alpha-quartz SiO2 (P3221), N on O's site next to interstitial Cu, in its lowest form at each charge / DD-r2SCAN (remark: not checked against measurements) / relaxation volume in charge state 0: 17.7 Å3 / dE_f/dε for biaxial strain in the (001) plane, tension positive, q = 0: -87 meV/% / strain derivative of the defect formation energy for uniaxial stress along [100] (tensile strain positive), charge state 0, minimum over defect orientations: -39 meV/% / strain derivative of the defect formation energy for uniaxial stress along [100] (tensile strain positive), charge state 0, maximum over defect orientations: -35 meV/%
the reaction CoCp(CO)2* → CoCp(CO)* + CO* on Co/Si-terminated CoSi(100) / harmonic transition-state theory on rev-vdW-DF2 (remark: this method missed its lab check on barriers) / log10 of the forward rate coefficient in s⁻¹ at 200 °C: 10.6 / log10 of the forward rate coefficient in s⁻¹ at 300 °C: 10.9 / log10 of the forward rate coefficient in s⁻¹ at 400 °C: 11.2 / log10 of the reverse reaction rate per site in s⁻¹ at unit coverages and 300 °C: -0.5 / log10 of the probability of reaction per surface impingement from the gas at 300 °C: 0.0
the gas-phase reaction GaCl2(O2CH) → GaHCl2 + CO2 / ωB97M(2)//PBE0-D3(BJ) (remark: not checked against measurements) / ΔH_298K for the reaction: 74.6 kJ/mol
a-InGaZnO (In:Ga:Zn = 4:1:1), 10 O atoms (those within 4 Å of the defect) at interstitial H (charge -1; as H on metal; nearest metals Zn at 1.7 Å, In at 2.3 Å, In at 2.4 Å, In at 2.5 Å and In at 3.0 Å) / DFT-r2SCAN (remark: not checked against measurements; a learned potential made the glass; usually not the lowest form at this charge; includes a lasting rearrangement of the glass; without the cell's charged background, about 0.2 eV higher per unit of positive charge) / mean initial-state ΔEB(O 1s) relative to the same atoms with no defect: 0.30 eV
bare Ru(0001) surface, reaction Ru(tmm)(CO)3 → C7H5O3Ru* + H* (by C-H scission; Ru(tmm)(CO)3 = tricarbonyl(trimethylenemethane)ruthenium) at a full inhibitor layer of 1,3-dimethylimidazol-2-ylidene (bound by IMe → C5H7N2* + ½ H2; 3.8 per nm²), less one molecule per cell,, 1.57 nm² cell / r2SCAN+rVV10 / partial charge of the reacting Ru atom at the transition state from Bader analysis: 0.10 e / partial charge of the reacting C atom at the transition state from Bader analysis: -0.36 e / partial charge of the reacting H atom at the transition state from Bader analysis: -0.03 e
5-layer stack of BN in Ab Bc Ab Bc Ca stacking, sites lettered from the bottom, anions in capitals / rev-vdW-DF2 (remark: not checked against measurements) / valence band maximum with respect to the top-surface vacuum level: -5.762 eV / CB edge position vs. top vacuum level: -1.580 eV
a-InGaO (In:Ga = 1:1), O atom (bonded to 2 In and 1 Ga at 1.81 to 2.21 Å), defect-free, quenched sample 2 / r2SCAN with semicore states (remark: such values missed their lab check; a learned potential made the glass) / nuclear quadrupole coupling constant C_Q of ¹⁷O: 4.27 MHz
bare W(110) surface, tetrakis(dimethylamido)hafnium adsorbed on a full inhibitor layer of acetylacetone (enol) (bound by Hacac → C5H7O2* + ½ H2; 2.7 per nm²), 1.48 nm² cell / transition-state theory on r2SCAN+rVV10 (remark: not checked against measurements; with estimated vibrations) / Arrhenius Ea for molecular desorption at 250 °C: 0.67 eV / log10 of the desorption prefactor of the molecularly adsorbed species in s⁻¹ at 250 °C: 19.1 / log10 of the first-order rate constant for molecular desorption in s⁻¹ at 150 °C: 11.1 / log10 of the first-order rate constant for molecular desorption in s⁻¹ at 250 °C: 12.6
wurtzite AlN, O at the N position, charge -1, O relaxed off the site, no free-carrier scattering, 1e20 defects/cm³ / r2SCAN + T-matrix and Boltzmann transport (remark: this method missed its lab check on dopants that give free carriers; the defect's scattering is probably a little low) / κL (⊥ c, 300 K): 117 W m⁻¹ K⁻¹ / lattice thermal conductivity along the c axis at 300 K: 123 W m⁻¹ K⁻¹
perovskite-phase SrTiO3, (001) film at -2% biaxial strain, space group I4cm, pseudocubic axes a ≤ b / r2SCAN+rVV10 (remark: not checked against measurements; the cell is polar, so this may be a frozen ferroelectric's response; omits the quantum motion that keeps real SrTiO3 non-polar) / P_ionic from formal oxidation states: 15.7 μC/cm2
interstitial hydrogen impurity at the [1-10]-axis (112) symmetric tilt boundary in θ-CuAl2, 1.21 solute atoms per nm² / DFT-PBEsol (remark: not checked against measurements; may include another fault beside the boundary; a lower structure may exist) / E_seg (best site, relative to the matching site in bulk CuAl2, negative if bound): -0.10 eV
SiCl4 on the Ni/Si-terminated NiSi(010) surface (b < a < c setting) / detailed balance with unit sticking on rev-vdW-DF2 (remark: this method missed its lab check on binding energies) / log₁₀ of the desorption rate coefficient in s⁻¹ at 200 °C: 12.1 / log₁₀ of the desorption rate coefficient in s⁻¹ at 300 °C: 12.6 / log₁₀ of the desorption rate coefficient in s⁻¹ at 400 °C: 13.0
reaction in water of the OH⁻ anion with the silicon nitride model compound Si(NH2)(OH)2-NHSiH3 to break the Si–N bond, 3 further explicit waters, etchant at 1 mol/L, associative path / ωB97M-V/SMD//B3LYP-D4 (remark: this method missed its lab check; the change with temperature is unreliable; probably overstates the barrier, as another protonated group would leave first; ωB97M-V's Si-N barriers are far below those from measured etch rates) / overall free-energy barrier ΔG‡ (80 °C, largest climb from the reactants or any earlier minimum): 55.6 kJ/mol / log10 of the pseudo-first-order Eyring rate constant per bond in s⁻¹ at 80 °C and 1 mol/L etchant: 4.6
RhSi(010) (MnP structure type) with a single O atom adsorbed per surface supercell, 142 Å² surface cell / r2SCAN + Boltzmann transport (remark: this method missed its lab check on pure metals) / diffusivity of surface scattering, 1 - p (0 if perfectly specular): 0.859 / thickness-normalized surface resistivity contribution, Δρ·t per surface, thick film, current-direction average: 171.06 μΩ cm nm / surface-scattering contribution to the resistivity–thickness product per surface, thick-film limit, current along [100]: 297.28 μΩ cm nm / surface-scattering contribution to the resistivity–thickness product per surface, thick-film limit, current along [001]: 45.99 μΩ cm nm / diffuse surface scattering cross section per defect: 18.1 Å² / added resistivity × thickness versus the clean surface, scaled to one defect per nm²: 36.01 μΩ cm nm
single rhodium atom on the (100) face of iridium / r2SCAN+rVV10 / ΔE for adatom–surface atom exchange: 0.464 eV
a-InZnO (In:Zn = 1:1), O atom (bonded to 3 In and 1 Zn; 3.77 Å from the defect) at an O vacancy holding one H (charge -1; as H on metal; the missing O was bonded to 4 In; nearest metals In at 1.9 Å, In at 2.1 Å, In at 2.3 Å, In at 2.6 Å and Zn at 3.1 Å) / HSE06 on r2SCAN geometries (remark: such values missed their lab check; a learned potential made the glass; it may ionize in a larger cell; metals trap two of the electrons, and in HSE06 such forms are almost never as stable as charge +1; the sign means little, as η is near 1) / nuclear quadrupole coupling constant C_Q of ¹⁷O: 2.09 MHz
bare Si(100) p(2×2) surface with tilted dimers, Si atom (in SiH3; bonded to 3 H, and to Si of the surface) of reacted SiH3(NEt2) (split into SiH3 (on Si) and C4H10N (on Si)), coverage 0.85 per nm² / r2SCAN ΔSCF on r2SCAN+rVV10 geometries (remark: its lab check passed, but had no case like this; other products may be lower) / silicon 2p3/2 ionisation energy referred to the adsorbate-free surface's vacuum level after calibration against a single measured line: 104.97 eV / binding energy offset of the silicon 2p3/2 photoemission peak from the substrate's own peak: 0.72 eV / Si 2p3/2 core-level shift excluding final-state screening, relative to the same line of the substrate: -0.39 eV / final-state contribution to the Si 2p3/2 core-level shift relative to the substrate peak: 1.11 eV
pristine Rh(111), O atom (bonded to C and Al, and to Rh of the surface) of intact adsorbed AlMe2(OiPr), coverage 1.01 per nm² / RPBE ΔSCF on r2SCAN+rVV10 geometries (remark: not checked against measurements; partly dissociated, with a bond stretched by over 18%; at best metastable, as a reacted form is lower) / core-level O 1s binding-energy shift (relative to O bonded to C and Al in gaseous AlMe2(OiPr), after adding the adsorbate-free surface's work function): -0.74 eV
clean Si0.5Ge0.5(001)-(2×1) surface of a layer commensurate with the silicon lattice (−2.0% in-plane strain), reaction SiH3CH3(g) → SiH2CH3* + H* (dissociative adsorption) at the two atoms of one dimer (bare Si and bare Si), 2.36 nm² cell / HSE06-D3(BJ)//r2SCAN+rVV10 (remark: r2SCAN+rVV10 missed its lab check on barriers; one random arrangement of the alloy) / barrier height referenced to the adsorbed state: 0.34 eV / ETS − E(separated reactants): -0.28 eV / Ea,rev: 2.09 eV / overall energy barrier (largest rise from any state to a later one): 0.34 eV
bare Pt(111) surface, reaction EtOH → OEt* + H* (by O-H scission; EtOH = ethanol), 1.07 nm² cell / optB88-vdW//r2SCAN+rVV10 (remark: r2SCAN+rVV10 missed its lab check on barriers; its electronic state is in doubt) / surface reaction barrier starting from the adsorbed state: 0.85 eV / energy of the transition state with respect to the separated reactants: 0.15 eV
the gas-phase dissociative ionization e⁻ + RuH(CO)2 → RuH(CO)⁺ + CO + 2 e⁻ / PBE0-D3(BJ)//ωB97X-D3(BJ) (remark: not checked against measurements) / 0 K thermochemical limit for the reaction: 9.80 eV
monoclinic ZrO2, Sb at the Zr position, charge +1, no free-carrier scattering, 1e20 defects/cm³, averaged over directions / PBEsol (partly with r2SCAN force constants) + T-matrix and Boltzmann transport (remark: the same calculation in r2SCAN missed its lab check on dopants that give free carriers; the defect's scattering is probably a little low; the host's anharmonic force constants fit less well than usual) / lattice contribution to the thermal conductivity at 200 K: 13.2 W m⁻¹ K⁻¹ / lattice contribution to the thermal conductivity at 400 K: 6.96 W m⁻¹ K⁻¹ / lattice contribution to the thermal conductivity at 600 K: 4.96 W m⁻¹ K⁻¹
rhodium–osmium neutral-atom pair in isolation, lowest electronic state found, spin-unrestricted / scalar-relativistic CCSD(T) (remark: unlike r2SCAN's) / number of spin-up minus spin-down electrons with the atoms 1.8 Å apart: 1
gaseous AsOF, name: fluorooxoarsenic / r2SCAN-D4//ωB97X-D3(BJ) (remark: not checked against measurements) / vertical ionization energy: 11.53 eV / AIE: 11.21 eV / EA_v: 1.13 eV / adiabatic electron affinity: 1.39 eV / anion vertical electron detachment energy (VEDE): 1.52 eV